DFT results

Formula; Symmetry; System; Method; Remark; Result
(100) surface of β-ZrF4; -; top Zr atom (originally bonded to 6 F) carrying 4 C2H5 (the surface has 4 F fewer), lateral cell area of 1.54 nm²; r2SCAN+rVV10; -; "net Bader charge on the Zr atom 2.25 e; total Bader charge of the ligands -1.98 e; outward shift of the Zr atom 1.71 Å; shortest Zr-surface bond distance, d_min 2.21 Å; remaining back-bond count of the Zr atom to the surface 2"
Cl_O in amorphous In-Zn oxide (In:Zn = 5:1); -; at an O site originally bonded to Zn at 2.04 Å, In at 2.27 Å, In at 2.32 Å, In at 2.43 Å, In at 2.53 Å; DD-PBE0; "a learned potential made the glass; not checked against measurements; one site in one model"; (+/-) transition level below the conduction band -0.86 eV
CH3CO(ads) → CH2CO(ads) + H(ads) on the Ni(111) surface; -; -; rev-vdW-DF2; not checked against measurements; surface reaction energy ΔE, each adsorbate in its own cell 0.20 eV
SiClN(CH3)2* dissociation to N(CH3)2* + SiCl* on Mo3Si(110)-Si; -; -; harmonic transition-state theory on r2SCAN+rVV10//rev-vdW-DF2; the same calculation in rev-vdW-DF2 missed its lab check on barriers; "log10 of the rate constant of the forward reaction in s⁻¹ at 200 °C 5.9; log10 of the rate constant of the forward reaction in s⁻¹ at 300 °C 7.1; log10 of the rate constant of the forward reaction in s⁻¹ at 400 °C 8.0; base-10 logarithm of the per-site reverse rate constant in s⁻¹ at 300 °C and unit coverages 9.3"
elementary step NH3* + O* → NH2* + OH* on Al/Ir-terminated IrAl(110); -; -; rev-vdW-DF2; "this method missed its lab check; the saddle has no imaginary mode on a rigid slab"; activation energy E_a (reference: reactants adsorbed separately) 0.90 eV
monoclinic HfO2(-111) hydroxylated to 2.3 bridged and 2.3 terminal OH groups/nm²; -; "C atom (in C13H17HfO; bonded to H, 2 C and Hf; one of 8 alike) of the adsorbed product of the step O-H* + Hf(MeCp)2Me(OMe) → O-Hf(MeCp)2(OMe)* + CH4, adsorbed at an areal density of 0.76/nm²"; r2SCAN on r2SCAN+rVV10 geometries; the product may have lower forms; "Bader effective charge of carbon in the ground state -0.24 e; Bader charge on C in the core-hole state, including the charge of the hole -1.29 e; Bader electrons gained by the adsorbate upon core-hole creation (overestimates the charge transfer) 0.15; initial-state C 1s CLS range over like atoms (max − min) 0.30 eV"
amorphous InGaZnO4 with a low mass density of 5.53 g cm⁻³; -; hydroxyl's H at an O vacancy holding two H (charge +2); DFT-r2SCAN; "such values missed their lab check, which had only other elements; a learned potential made the glass; some sites include a lasting rearrangement of the glass"; "average absolute value of C_Q(²H) across 8 sites 0.241 MHz; lowest absolute value of C_Q(²H) across 8 sites 0.182 MHz; magnitude of the ²H NQCC C_Q, highest of 8 sites 0.287 MHz; ²H NQCC (C_Q) magnitude scatter (1σ, N = 8 sites) 0.040 MHz"
wurtzite Al0.75Sc0.25N with Ga on 16.7% of the cation sites; -; stress-free, one quasi-random Al28Sc12Ga8N48 cell, single domain; DFT-PBEsol; not checked against measurements; "e33 2.09 C/m2; e31 -0.69 C/m2; e15 -0.29 C/m2; clamped-film piezoelectric coefficient e31,f -1.77 C/m2"
polar orthorhombic (Pca21) HfO2 with La on 6.25% of the cation sites and compensating vacancies on 1.56% of the O sites; -; (001) film, in-plane biaxial strain +3%, a single quasi-random Hf30La2O63 configuration; r2SCAN+rVV10; -; "average transverse effective charge Z*_T of La 4.24 e; average transverse effective charge Z*_T of Hf 5.18 e; average transverse effective charge Z*_T of O -2.60 e"
interstitial H in amorphous Ga-Zn oxide (Ga:Zn = 1:1); -; -; DD-PBE0; "a learned potential made the glass; the activation energy is too high, to judge by measurements"; std. dev. over samples of the long-range hopping barrier from the deepest site, charge +1 0.08 eV
rock-salt titanium(III) nitride; Fm-3m; palladium–vacancy pair moving on the titanium sublattice, path: the lowest for long-range travel; RPBE; "a rival form or path lies close; not checked against measurements"; "ΔV_m (> 0 if the migration barrier rises under compression) 5.3 Å3; rate of change of the diffusion barrier with equibiaxial tensile strain in the (001) plane, lowest value over orientations -165 meV/%; strain derivative of the migration barrier for biaxial strain in the (001) plane (tensile positive), maximum over orientations -115 meV/%; (∂E_m/∂ε)_min over orientations, uniaxial stress along [100], tension positive -68 meV/%; largest (most positive) strain coefficient of the migration energy among orientations, under uniaxial tension along [100] -27 meV/%"
antiparallel PtS2 homobilayer with the stacking sequence AbC AcB; -; +2% in-plane biaxial strain, sites labeled bottom to top, uppercase for anions and lowercase for cations; optB86b-vdW; "not checked against measurements; sensitive to the choice of valence shells"; d_int (distance between the layers' facing atomic planes) 2.751 Å
a-Ga-Zn-O (cation ratio Ga:Zn = 1:2); -; "Ga atom (neighbours O at 1.83, 1.83, 1.84 and 1.88 Å; nearest metal Zn at 3.06 Å; 2.4 Å from the defect) at interstitial H (charge +1; as a hydroxyl; nearest metals Ga at 2.4 Å, Zn at 2.5 Å, Zn at 2.5 Å, Zn at 2.6 Å and Zn at 2.8 Å)"; r2SCAN ΔSCF; "not checked against measurements; a learned potential made the glass; includes a lasting rearrangement of the glass; without the cell's charged background, about 0.2 eV higher per unit of positive charge"; Ga 2p core-level binding energy shift relative to the Ga average in the defect-free film 0.42 eV
second transition state for Si–N bond breaking in aqueous silicon nitride etching by H2O with the aid of H3PO4 (cluster model SiH(OH)2-NHSiH3); -; "3 further explicit waters, etchant at 1 mol/L, associative path; at this point: H transfer"; B3LYP-D4/C-PCM; -; "Si–N distance to the leaving group 2.021 Å; imaginary frequency magnitude 690 cm-1"
substitutional Cl at the Ni site 3.8 Å below the Si-terminated NiSi2(111) surface; -; optimized geometry has Cl off its nominal site; rev-vdW-DF2; -; "height of Cl relative to the top atomic plane of the clean surface -2.76 Å; shift of Cl from its lattice site 1.21 Å; distance between Cl and the closest Si atom 2.16 Å; net charge on chlorine (Bader partitioning) -0.95 e; max. host atom displacement 0.84 Å"
α-cristobalite SiO2(101) with 4.9 single silanols per nm²; -; "C atom (in C12H31MoN4; bonded to 3 H and C; C-C 1.54 Å; one of 3 alike) of the adsorbed product of the step O-H* + Mo(NtBu)2(NMe2)2 → O-Mo(NtBu)(NHtBu)(NMe2)2*, coverage 0.61 per nm²"; r2SCAN ΔSCF on r2SCAN+rVV10 geometries; "its lab check passed, but had no case like this; the product may have lower forms"; C 1s BE (vs. E_vac of the adsorbate-free surface, one-point calibration to experiment) 290.76 eV
amorphous InGaZnO_x (In/Ga/Zn molar ratio 4/2/3); -; "In atom (neighbours O at 2.11, 2.11, 2.20, 2.21 and 2.53 Å; H at 1.79 Å; nearest metal Ga at 3.32 Å; 1.79 Å from the defect) at an O vacancy holding one H (charge -1; as H on metal; the missing O was bonded to 3 In; nearest metals In at 1.7 Å, In at 2.1 Å, In at 2.3 Å, Ga at 3.0 Å and Zn at 3.1 Å)"; r2SCAN ΔSCF; "not checked against measurements; a learned potential made the glass; it may ionize in a larger cell; metals trap two of the electrons, and in HSE06 such forms are almost never as stable as charge +1; without the cell's charged background, about 0.2 eV higher per unit of positive charge"; In 3d core-level binding energy shift relative to the In average in the defect-free film -0.03 eV
PF3/NiAl(100) adlayer system with Al termination; -; simulation cell of 1.0 nm² in the surface plane; harmonic free energies on RPBE//rev-vdW-DF2; "not checked against measurements; rough, and ignores reactions; a lower bound, as no denser layer was counted"; equilibrium areal density of the adsorbate at 200 °C and a PF3 pressure of 10 Pa 3.0 per nm²
amorphous InGaZnO_x (In/Ga/Zn molar ratio 3/1/1); -; "O atom (bonded to 3 In; 3.35 Å from the defect) at interstitial H (charge -1; as H on metal; nearest metals In at 2.0 Å, In at 2.0 Å, In at 2.8 Å, In at 2.9 Å and In at 3.0 Å)"; HSE06 on r2SCAN geometries; "such values missed their lab check; a learned potential made the glass; usually not the lowest form at this charge; includes a lasting rearrangement of the glass"; ¹⁷O quadrupole coupling constant (C_Q) 5.57 MHz
amorphous In-Ga-Zn oxide (In:Ga:Zn = 1:4:1); -; "O atom (bonded to 1 In and 2 Ga; 3.39 Å from the defect) at interstitial H (charge +1; as a hydroxyl; nearest metals In at 2.4 Å, Ga at 2.5 Å, Ga at 2.6 Å, Ga at 2.8 Å and Ga at 3.0 Å)"; DFT-r2SCAN; "not checked against measurements; a learned potential made the glass; without the cell's charged background, about 0.2 eV higher per unit of positive charge; with the core hole its sign may differ"; "initial-state O 1s core-level binding energy shift relative to the O average in the defect-free film 0.33 eV; initial-state O 1s core-level binding energy shift relative to the same atom in the defect-free structure 0.05 eV"
H abstraction from Si2H6* forming SiH3SiH2* and H* on Rh(111) functionalized with 1.9 acac per nm²; -; 1.57 nm² cell, acac: acetylacetonate; harmonic transition-state theory on RPBE//rev-vdW-DF2; "any barrier to entering the layer is left out; the saddle is mainly another motion than the bond's breaking"; log10 of the reactive uptake coefficient at 300 °C, excluding site blocking by the layer -15.6
a free-standing (100) film of 6 cation layers cut from polar orthorhombic (Pca21) Hf0.5Zr0.5O2; -; polar axis c, Hf and Zr in alternate planes, with 2 × (O replaced by NH) on each face per 26 Å² cell; r2SCAN+rVV10; not checked against measurements; "mean d(M–N_4c) at the P⁺ surface 2.17 Å; average Bader charge of 4-fold coordinated N on the positive polar surface -1.67 e; average M–NH2 distance for NH2 bridging 2 metal centers on the P+ side 2.32 Å; average Bader charge q_B of NH2 bridging 2 cations on the positively polarised face -0.67 e; mean d(M–O_2c) at the P⁺ surface 2.02 Å; average Bader charge of 2-fold coordinated O on the positive polar surface -1.29 e"
SiH3SiH2* fragmentation step giving SiH3* + SiH2* on a CoSi2(110) slab with an Co/Si mixed termination; -; -; RPBE//rev-vdW-DF2; "a bond is so stretched that an adsorbate may be little more than its pieces; the barrier may be far too high, as the path may not begin at the reactant's lowest pose; an earlier saddle may be higher"; activation barrier relative to the adsorbed reactant 0.49 eV
(2×1)-reconstructed Si(100) carrying one H on every dimer atom and 3.4 adsorbed HF/nm²; -; removal of one surface atom as SiF3(g), lateral cell area of 1.18 nm²; r2SCAN+rVV10; "not checked against measurements; a rebuilt layer, which a real surface needn't reach; an upper bound"; ΔE_rem (minimum over sites found, any ligands supplied by the surface) 3.13 eV
C2H5 adlayer on the Al/Rh-terminated RhAl(110) surface; -; simulation cell of 1.01 nm² in the surface plane; optB88-vdW//rev-vdW-DF2; "not checked against measurements; a forced packing, past saturation"; ΔE_f per adsorbate at 9.9 nm^-2 vs. CH4(g) and H2(g), mean 2.26 eV
added copper atom in borosilicate glass with B:Si = 4:15; -; mean of per-cell minimum-energy sites; PBEsol on r2SCAN geometries; "not checked against measurements; the glass is a bond-switching model"; (+/-) transition level above the valence band 4.05 eV
gas-phase reaction CH3C(O)OH + Si(OH)3(Si(OH)3) → SiH(OH)3 + Si(OH)3(OC(O)(CH3)); -; "second reactant: a molecular model of an oxygen vacancy, which is an Si-Si bond; surface modeled: silica"; transition-state theory with Eckart tunneling on PW6B95-D3(BJ)//ωB97X-D3(BJ); not checked against measurements; "decadic logarithm of the reaction rate constant in cm³ per molecule per second at 100 °C in the high-pressure limit -31.8; decadic logarithm of the reaction rate constant in cm³ per molecule per second at 200 °C in the high-pressure limit -28.6; decadic logarithm of the reaction rate constant in cm³ per molecule per second at 300 °C in the high-pressure limit -26.4; decadic logarithm of the reaction rate constant in cm³ per molecule per second at 400 °C in the high-pressure limit -24.9"
an isolated pair of neutral H and K atoms; -; lowest electronic state found, spin-unrestricted; scalar-relativistic r2SCAN; -; "expectation value of S² at a separation of 0.05 Å 0.00; expectation value of S² at a separation of 0.07 Å 0.00; expectation value of S² at a separation of 0.1 Å 0.23; expectation value of S² at a separation of 0.125 Å 0.40; expectation value of S² at a separation of 0.15 Å 0.57; expectation value of S² at a separation of 0.2 Å 2.00"
CH3CH2C adsorbed on the (010) surface of NiSi with mixed Ni/Si termination (lattice parameters b < a < c); -; -; optB88-vdW//rev-vdW-DF2; the same calculation in rev-vdW-DF2 missed its lab check; ΔE_f [CH4(g)/H2(g) reference] 1.93 eV
gas-phase reaction RhCp(CO)(PF3) → RhCp(PF3) + CO; -; -; a collision-limit estimate on ωB97M-V//PBE0-D3(BJ); "not checked against measurements; a ground state's spin is unsure"; "log10(k∞,max/s⁻¹) at 200 °C -5.9; log10(k∞,max/s⁻¹) at 300 °C -1.7; log10(k∞,max/s⁻¹) at 400 °C 1.2"
Zr at the Σ3 (110) twist grain boundary in bcc Mo; -; substituting on the most compressed Mo site, one solute atom per 0.84 nm²; DFT-r2SCAN; this method missed its lab check; segregation energy relative to a substitutional site in bulk Mo (negative = favorable segregation) 0.15 eV
wurtzite GaN; P63mc; Mg on Ga's site, charge 0, spin 1/2, about C1 symmetry, nucleus: Ga with 4 N at 1.91 to 1.96 Å, 3.8 Å from the atom with the most spin, mean of 2 alike; DFT-HSE06; "may not be the lowest state of this charge; the cell is far too small for this state; the isotropic part lacks core polarization"; "Fermi contact term for ⁶⁹Ga -24.7 MHz; ⁶⁹Ga anisotropic hyperfine parameter b (A∥ = a + 2b) 1.14 MHz"